{"formula": "amorphous Nb2O5", "case": "reaction Nb-O + H2S → Nb-SH + H-O of one molecule with one Nb-O bond, at one 1.83 Å bond picked for a low product, with the attacked Nb bonded to 5 O, and the leaving O to 2 Nb at an angle of 109° to the bond, in the product", "xc": "r2SCAN+rVV10", "remark": "a learned potential made the glass; other bonds change too; the attacked bond doesn't fully break", "Bader charge of the attacked Nb [e]": 2.71, "Bader charge of the leaving O [e]": -1.31, "Bader charge of the molecule's S [e]": -0.45, "Bader charge of the transferred H [e]": 0.66}